First-principles data

Within HSE06 hybrid DFT, AgBaGe₂Zn (I-4m2) is found to have a theoretical band gap Eg of 0.00 eV.
Within r2SCAN meta-GGA, Cd₂GeSc (P4/mmm) (constrained to the Mg₂ScGe lattice) is found to have a theoretical band gap Eg of 0.00 eV.
AlNi₂Pd (P4/mmm) ([001] axis strained uniaxially by -1.5%) was studied in HSE06 hybrid DFT, where its theoretical band gap Eg equals 0.00 eV.
CoFe₂Ge (P4/mmm) (-1% (100) biaxial strain) was studied in HISS, where its theoretical band gap Eg equals 0.00 eV.
Within DFT-LDA, Lu₂SeSi (R-3m) is found to have a theoretical band gap Eg of 0.00 eV.
Within r2SCAN meta-GGA, La₁₀NP (P2/m) is found to have a theoretical band gap Eg of 0.00 eV.
Within GW (G₀W₀@r²SCAN), ordered Cd₀.₁₂₅Hg₀.₃₇₅Zn₀.₅S (P3m1) is found to have a theoretical band gap Eg of 1.12 eV.
Within revM06, ordered Mg₀.₄Zn₀.₆S (R3m) is found to have a theoretical band gap Eg of 5.12 eV.
ordered RbLiCdSe₁.₅S₀.₅ (C2) was studied in r2SCAN meta-GGA, where its theoretical band gap Eg equals 2.16 eV.
Ni₃Si₃Ti₂Zr (P3m1) (-1.5% (0001) biaxial strain) was studied in WC, where its theoretical band gap Eg equals 0.70 eV.
Within rev-vdW-DF2, SnC2N2Te2 (P-1) is found to have a theoretical band gap Eg of 1.68 eV.
AsBiLu₂O₈ (C2) (-2.4% (001) biaxial strain) was studied in HSE06 hybrid DFT, where its theoretical band gap Eg equals 3.20 eV.